Within PBEsol, Ni₃Ag₃Sn₂ (Pm, No. 6) (-0.8% [100] uniaxial strain) is found to have an a-axis lattice constant of 5.182 angstrom, a unit cell dimension b of 4.345 angstrom, a lattice parameter c of 5.462 angstrom, a density ρ of 9.967 g/cm³, a mean nearest-neighbour (NN) spacing of 2.591 angstrom and a minimum first-shell distance around Ni of 2.511 angstrom.
Within PBE+D3(BJ), TiSn₂S₃Se₃ (P3m1, No. 156) (under biaxial strain of -1.5% in the (0001) plane) is found to have a mean atomic volume of 22.2 Å3/atom.
Sr₂ZrTiO₆ (Fm3̄m, No. 225) (at the lattice parameters of Ba₂ZrTiO₆) was studied in PBEsol (remark: without LO-TO splitting), where its highest optical phonon frequency at Γ equals 787 1/cm.
ZrSnSe4 (Cmmm) (at 3 GPa) was studied in r2SCAN, where its a-axis lattice constant equals 8.875 angstrom, its unit cell dimension b equals 8.991 angstrom, its lattice parameter c equals 3.901 angstrom, its density ρ equals 5.609 g/cm³, its mean nearest-neighbour (NN) spacing equals 2.629 angstrom and its minimum first-shell distance around Se equals 2.629 angstrom.
Within WC, CuPt-ordered In₀.₅Ga₀.₅Sb is found to have an energy per atom referenced to the P3m1 structure of -11.83 meV/atom.
Within PBEsol, RuCoPtSi₆ (Imm2, No. 44) (under biaxial strain of +1.5% in the (100) plane) is found to have a mean atomic volume of 14.5 Å3/atom.
Within PBEsol, ordered TiGe₀.₂₅Si₁.₇₅ (C2, No. 5) (+1.5% [001] uniaxial strain) is found to have a longest center-to-vertex distance in the Si coordination polyhedron of 3.237 angstrom and a mean lateral strain ε_lat of -0.208 %.
Within PBE, ordered InP₀.₅Sb₀.₅ (P4̄m2, No. 115) is found to have a formation energy per atom of -0.13 eV atom⁻¹.
Within PBEsol+D3, ordered InSe₀.₇₅S₀.₂₅ (P3̄m1, No. 164) (P3̄m1-ordered, unlike-pair fraction 17%) is found to have a calculated bandgap of 0.38 eV.
Within MACE-MPA-0 (machine-learned potential), LiInSe₂ (lithium selenoindate) (P3m1, No. 156) is found to have a bulk elastic modulus of 29 GPa.
PbRuO2S (P4/mmm) was studied in PBE (remark: doubtful), where its magnetic moment equals 0.05 μB per atom.
Within PBEsol, VNbO₄ (Cmmm, No. 65) (+2.4% [100] uniaxial strain) is found to have a density of electronic states g(E) within roughly 0.2 eV on either side of the Fermi level of 0.524 states/eV per atom, a spin polarisation near the Fermi level of 80.23 %, a maximum site-projected spin moment of 1.446 μB, a strain energy of 8.310 meV/atom and a uniaxial normal stress (compression negative) of 10.65 GPa.
β-hafnium chloronitride (under biaxial strain of +1.5% in the (0001) plane) was studied in PBE+D3(BJ), where its strain along the (0001) plane normal equals -1.105 %.
CdMnTe₂ (P3m1, No. 156) was studied in LDA (remark: not the ground state), where its mean atomic volume equals 31.6 Å3/atom.
In₆P₂AsSb₃ (Pmm2, No. 25) was studied in PBE+D4, where its mean atomic volume equals 30.8 Å3/atom.
LiMoP₂O₈ (P2₁/c, No. 14) (-1.5% [100] uniaxial strain) was studied in PBE, where its magnetic moment equals 0.08 μB per atom.
LiInS2 (P3m1) was studied in MACE-MPA-0 (machine-learned potential), where its shear modulus (VRH average) equals 14.98 GPa, its polycrystalline Young's modulus (Hill) equals 39.23 GPa, its C11 equals 63.14 GPa, its C12 equals 33.84 GPa, its C13 equals 16.00 GPa and its C33 equals 55.17 GPa.
Within PBE, pyrite-type osmium diselenide (remark: without LO-TO splitting) is found to have a highest optical phonon frequency at Γ of 263 1/cm.
Within PET-OMat-S (machine-learned potential), ordered Hf₀.₇₅Ti₀.₂₅O₂ (Immm, No. 71) is found to have a mean atomic volume of 12.2 Å3/atom.
Within PBEsol, a two-dimensional (2D) nanosheet of MgH₂O₂ is found to have a hole effective mass mh* harmonically averaged over directions of 1.094 mₑ.
Within LDA, ordered NiGe₀.₅Si₀.₅ (Pmc2₁, No. 26) (under biaxial strain of +2.4% in the (001) plane) is found to have a density of electronic states g(E) within roughly 0.2 eV on either side of the Fermi level of 0.318 states/eV per atom.
Within MACE-MPA-0 (machine-learned potential), ordered Na₀.₅Li₀.₅C (C2/c, No. 15) (under biaxial strain of +0.75% in the (001) plane) is found to have a mean atomic volume of 14.7 Å3/atom.
Within LDA, GaAl₂Sb₃ (P3m1, No. 156) is found to have a mean atomic volume of 28.2 Å3/atom.
CoAl (cobalt monoaluminide) (R3̄m, No. 166) (ferromagnetic order) was studied in LDA, where its density of electronic states g(E) within roughly 0.4 eV on either side of the Fermi level equals 1.027 states/eV per atom, its spin polarisation near the Fermi level equals -18.25 % and its maximum site-projected spin moment equals 0.459 μB.